Computed values

[PBE0-D3(BJ)] gas-phase reaction BiH2 → BiH + H (remark: not checked against measurements; spin-orbit coupling is treated only roughly): bond dissociation enthalpy, ΔH_298 = 199.9 kJ mol⁻¹, molar reaction entropy Δ_rS_m at 298 K and 1 bar = 87 J/(mol K)